Calculated properties

1. AlH(CH3)F* dissociation to Al(CH3)F* + H* on the RhAl(110) surface exposing both Al and Rh: harmonic transition-state theory on optB88-vdW//rev-vdW-DF2 (remark: the same calculation in rev-vdW-DF2 missed its lab check on barriers) log10 of the forward rate constant in s⁻¹ at 200 °C 12.9, log10 of the forward rate constant in s⁻¹ at 300 °C 13.1, log10 of the forward rate constant in s⁻¹ at 400 °C 13.1, log10 of the reverse rate coefficient in s⁻¹ per surface site at 300 °C, for unit coverages of the reacting species 13.1, log10 of the reactive sticking probability at 300 °C 0.0
2. V_O defect in amorphous In-Ga oxide, In/Ga = 3/1, avg. over sites: DD-PBE0 (remark: a learned potential made the glass; not checked against measurements) lowest single-hop vacancy migration barrier, charge +2 0.48 eV
3. gaseous YCp3, name: tris(cyclopentadienyl)yttrium: B2GP-PLYP-D3(BJ)//ωB97X-D3(BJ) (remark: not checked against measurements) first vertical ionization energy 7.02 eV, adiabatic ionisation energy 6.92 eV
4. C54 TiSi2 with Si substituted on Ti sites at the (131) twin boundary, one antisite atom per 0.73 nm², with a the shortest axis and c the longest: RPBE (remark: not checked against measurements) antisite-induced change in the ideal work of separation, per antisite atom, in the Rice-Wang model (negative if cohesion is weakened), antisite atom at the lowest-energy site on either fracture surface -1.74 eV
5. amorphous InGaZnO4 quenched at 270 K/ps, O atom (bonded to 1 In, 1 Ga and 2 Zn; 3.76 Å from the defect) at an O vacancy holding one H (charge +1; as H on metal; the missing O was bonded to 2 In and 1 Ga; nearest metals Ga at 1.9 Å, In at 2.1 Å, In at 2.5 Å, Ga at 3.5 Å and In at 3.5 Å): r2SCAN meta-GGA (remark: not checked against measurements; a learned potential made the glass; without the cell's charged background, about 0.2 eV higher per unit of positive charge; with the core hole its sign may differ) initial-state ΔBE(O 1s) vs. the O mean in the defect-free film 0.69 eV, initial-state O 1s core-level binding energy shift relative to the same atom in the defect-free structure 0.06 eV
6. ZrF4 adsorbed on Si-terminated ZrSi2(021) (axes c < a < b): rev-vdW-DF2 (remark: this method missed its lab check on binding energies) ΔG of adsorption at 200 °C and a pressure of 10 Pa, harmonic adsorbate model 0.15 eV, ΔG of adsorption at 300 °C and a pressure of 10 Pa, harmonic adsorbate model 0.42 eV, ΔG of adsorption at 400 °C and a pressure of 10 Pa, harmonic adsorbate model 0.68 eV
7. polar orthorhombic (Pca2_1) ZrO2, La on 6.25% of cation sites, Ga on 6.25% of cation sites, compensating O vacancies on 3.12% of O sites, relaxed lattice parameters and positions (zero stress), one Zr28La2Ga2O62 SQS, no configurational averaging: r2SCAN meta-GGA (remark: not checked against measurements; the polar phase is strongly distorted) ε∞ (mean) 4.88
8. the reaction cyclo[CH(SiI)CHCHCHCH]* → (Cp)* + SiI* on Si-terminated NbSi2(10-12): harmonic transition-state theory on RPBE//rev-vdW-DF2 (remark: a pose with a barely broken bond is lower; the barrier may be too low, as DFT didn't follow the whole path) log10 of the reverse rate coefficient in s⁻¹ per surface site at 300 °C, for unit coverages of the reacting species 4.8
9. B2 RuAl (Pm-3m), Rh on Ru's site: DFT (PBEsol) (remark: not checked against measurements) trace of the relaxation volume tensor -0.2 Å3, dE_f/dε for biaxial strain in the (001) plane, tension positive 3 meV/%, dE_f/dε (uniaxial stress ∥ [100], tensile ε > 0) 1 meV/%
10. hydroxylated m-ZrO2(-111) slab carrying 4.5 bridging OH per nm², reaction O-H* + Hf(NMe2)4 → O-Hf(NMe2)3* + HNMe2 (Hf(NMe2)4 = tetrakis(dimethylamido)hafnium) at a full inhibitor layer of aniline (bound by aniline + OH* → C6H6N* + H2O; 2.3 per nm²), 1.33 nm² of surface per supercell: r²SCAN+rVV10 interatomic distance between the reacting hydrogen and nitrogen atoms at the transition state 1.34 Å, interatomic distance between the reacting hafnium and oxygen atoms at the transition state 2.20 Å, interatomic distance between the reacting oxygen and hydrogen atoms at the transition state 1.15 Å, interatomic distance between the reacting hafnium and nitrogen atoms at the transition state 2.14 Å
11. formation of cyclo[C(CHC)CH(O)CCHCHCH]* and H* from cyclo[C(CHC)CH(O)CHCHCHCH]* on the Ru(10-15) facet: optB88-vdW//rev-vdW-DF2 (remark: the same calculation in rev-vdW-DF2 missed its lab check) activation barrier relative to the adsorbed reactant 1.54 eV
12. β-SiC, Ni_i defect: HSE06 hybrid DFT (remark: a lower state may be missing; this method missed its lab check on levels) photoluminescence linewidth at room temperature for recombination of a conduction-band electron with the defect in charge state +1 0.43 eV
13. hydroxylated monoclinic HfO2(001), with 7.6 bridging OH per nm², reaction O-H* + WF6 → O-WF5* + HF (first ligand exchange), simulation box cross-sectional area: 1.06 nm2: r²SCAN+rVV10 (remark: not checked against measurements; includes a rearrangement after desorption; other bonds change too) energy required to desorb the gaseous product -0.91 eV
14. dissociative electron ionisation of an isolated FeBr(CO)2 molecule into Fe(CO)2⁺, atomic bromine and 2 outgoing electrons: CCSD(T)//ωB97X-D3(BJ) (remark: not checked against measurements; a ground state's spin is unsure) thermochemical threshold at 0 K 10.09 eV
15. the gas-phase dissociation POF3 → PF3 + O: PBE0-D3(BJ)//ωB97X-D3(BJ) (remark: not checked against measurements) bond dissociation energy at 0 K 5.48 eV
16. monoclinic (P21/c) Hf0.5Zr0.5O2, clamped to the polar phase's (011) plane at 0% biaxial strain, in its own lowest orientation, one quasi-random Hf16Zr16O64 cell: r2SCAN meta-GGA (remark: not checked against measurements) shortest cell edge in the pseudocubic setting 5.109 Å, second-longest pseudocubic lattice parameter 5.267 Å, largest pseudocubic lattice parameter 5.418 Å
17. Σ51 (551)[1-10] symmetric tilt grain boundary in diamond-cubic C: DFT (PBEsol) (remark: not checked against measurements; may not be converged) interfacial work of separation 7.99 J/m2
18. Sn_i (intralayer) in free-standing monolayer 1T-SnS2: rev-vdW-DF2 (remark: the same atoms are lower as another defect; not checked against measurements) binding energy of the free neutral atom to the sheet (positive if bound) 1.72 eV
19. LaF3(0001), reaction La* + 3 F* + 3 HI(g) → La vacancy + LaI3(g) + 3 HF(g) at a top La atom (originally bonded to 9 F), periodic surface cell, 1.33 nm² in area: HSE06-D3(BJ)//r²SCAN+rVV10 (remark: r2SCAN+rVV10 missed its lab check on which materials etch) energy change of the overall reaction per etched atom 5.78 eV
20. gas-phase abstraction Cu(iPr-amd) + Cl → Cu(CH3CH(CH2)NC(CH3)NCH(CH3)CH3) + HCl, iPr-amd: N,N'-diisopropylacetamidinate: ωB97X-D3(BJ) reaction entropy ΔSr (298 K, 1 bar) 10.9 J/(mol K), ZPE correction to ΔH_rxn -15.3 kJ/mol
21. fragmentation of surface-bound CHOH into surface-bound CH and OH on the silicon-terminated (10-11) face of MoSi2 in its hexagonal form: rev-vdW-DF2 (remark: not checked against measurements) reaction energy relative to isolated adsorbed species, without coadsorbate interactions -1.50 eV
22. gaseous AsO2H, name: hydridodioxoarsenic: ωB97M-V//ωB97X-D3(BJ) weight of O-centered 2p orbitals in the vertical-ionization hole orbital 92 %, weight of H-centered 1s orbitals in the vertical-ionization hole orbital 5 %, RMS radius of the vertically ionized orbital 1.2 Å
23. the sublimation W2Cl10(s) → W2Cl10(g), molecular crystal, space group P-1, 1 formula unit per primitive cell, hypothetical packing copied from the Mo analogue: r²SCAN+rVV10//rev-vdW-DF2 (remark: the same calculation in rev-vdW-DF2 missed its lab check on differences between like compounds; the crystal's electronic state is unsure) electronic sublimation energy (no vibrational corrections) 128.9 kJ/mol, solid-to-gas enthalpy change at 298 K 124.0 kJ/mol
24. methylated amorphous SiO2 (a model of SiOCH), with 2.8 Si-CH3 and 1.4 OH per nm², reaction [C4H9O3P]H* + MoCl5 → [C4H9O3P]MoCl4* + HCl at a full inhibitor layer of butylphosphonic acid (bound by BuPO3H2 + OH* → PC4H10O3* + H2O; 0.7 per nm²), 1.45 nm² cell: rev-vdW-DF2//r²SCAN+rVV10 (remark: not checked against measurements; a chelated product may be lower; one patch of a glass that a learned potential made; the slab may have a lower form) reaction energy with the products still adsorbed, referenced to the separated reactants -0.52 eV, ΔE_rxn (separated reactants → separated products) -0.01 eV
25. hydroxylated wz-ZnO(0001) slab with a bridging OH surface density of 5.6 nm⁻², aniline adsorbed, 1.08 nm² supercell, gas pressure 10 Pa: transition-state theory on optB88-vdW//r²SCAN+rVV10 (remark: not checked against measurements; includes a rearrangement of the surface; the polar slab has an unscreened field) log10 of the equilibrium fractional coverage by the intact molecule at 250 °C, ignoring reactions -0.3
26. wurtzite AlN (P63mc), B on Al's site next to C on N's site, in its lowest form at each charge: HSE06 hybrid DFT (remark: not checked against measurements) lowest principal value of the force dipole tensor at defect charge q = 0 (positive when it dilates the crystal) -12.1 eV, intermediate principal elastic dipole component, charge 0 (sign convention: positive = expansive) -7.5 eV, P1 in the 0 charge state (elastic dipole principal values ordered P1 ≥ P2 ≥ P3, positive for dilatation of the crystal) -5.7 eV
27. supported Cu_3 cluster on W(110) with a half-monolayer (2×1) adlayer of O in 3-fold hollows, lowest-energy isomer identified, without surface reaction: RPBE (remark: the same calculation in r2SCAN+rVV10 missed its lab check) cluster binding energy per atom vs. separated adatoms on the surface (positive = bound) 0.18 eV, energy required to detach a single atom from the cluster onto the bare surface as an isolated adatom 0.29 eV, energy per atom relative to the bulk metal 0.53 eV, cluster binding energy per atom with respect to atoms in vacuum (> 0 if bound) 2.51 eV
28. YF3(010), reaction Y(acac)3* → Y vacancy + Y(acac)3(g) at a top Y atom (originally bonded to 8 F), periodic surface cell, 1.66 nm² in area: ωB97M-V//r²SCAN+rVV10 (remark: not checked against measurements; a state may be metastable) energy required for desorption of the etch product 5.00 eV
29. isolated neutral Rb–Y diatomic system, lowest state found, E(AB) − E(A) − E(B): scalar-relativistic Hartree-Fock (remark: not checked against measurements) potential energy of interaction with the atoms 0.3 Å apart 9129.2 eV, potential energy of interaction with the atoms 0.35 Å apart 6103.3 eV, potential energy of interaction with the atoms 0.4 Å apart 4257.4 eV, potential energy of interaction with the atoms 0.45 Å apart 3108.1 eV, potential energy of interaction with the atoms 0.5 Å apart 2269.8 eV, potential energy of interaction with the atoms 0.6 Å apart 1224.0 eV
30. gas-phase dissociation Al(iPr)Cl2 → Al(iPr)Cl + Cl: CCSD(T)//ωB97X-D3(BJ) (remark: not checked against measurements) bond dissociation energy at 0 K 5.08 eV
31. intermediate complex in the ligand exchange CoCl2 + BH3 → CoHCl + BH2Cl in the gas phase, quartet, with both the old and the new bonds: PBE0-D3(BJ)//ωB97X-D3(BJ) (remark: not checked against measurements) ΔH(298 K) relative to separated reactants -125.5 kJ/mol
32. PSG with a 1:8 P:Si atomic ratio (modeled as Si32P4O74), one triplet O2 molecule, at one cell's bottleneck, in a ring of 9 Si, 1 P and 10 O atoms, centred 2.18 Å from the nearest atom of the undisturbed glass, closest contact O to O 2.55 Å, at the transition state: r²SCAN+rVV10 (remark: the glass is a bond-switching model; the search can miss sites where the gas takes an electron or reacts) harmonic vibrational frequency of the guest's highest mode with the glass atoms frozen 1620 cm-1, harmonic wavenumber ν̃ of the 2nd highest guest mode in a rigid glass matrix 260 cm-1, rigid-host harmonic frequency ω of guest mode 3 (in descending order of frequency) 250 cm-1, 4th highest harmonic normal-mode frequency of the gas species with the glass network fixed 200 cm-1, 5th highest harmonic normal-mode frequency of the gas species with the glass network fixed 160 cm-1